| Crystal | Space group | Method | Remark | Calculated band-gap energy [eV] | expt. |
|---|---|---|---|---|---|
| Li2Nb4O11 | R3c | DFT-HSE06 | - | 4.32 | - |
| Nd2O3 | P-3m1 | DFT-HSE06 | 4f levels left out | 5.26 | band gap 4.6 eV |
| BaAg2GeS4 | I-42m | DFT-HSE06 | - | 1.70 | band gap 2.12 eV (tetragonal) |
| MoS4 | P2/m | TASK | - | 0.51 | MoS4 (amorphous): optical gap 1.55 eV (film, S/Mo ratio approximately 4, pulsed laser deposited, Tauc plot) |
| Tl2BaSnTe4 | Ama2 | DFT-HSE06 | - | 1.21 | - |
| YMoO3 | Pnma | r2SCAN+U | - | 3.16 | - |
| Se11S | C2 | DFT-HSE06 | - | 1.66 | - |
| BaPbSi2O6 | Cmcm | DFT-HSE06 | - | 5.14 | - |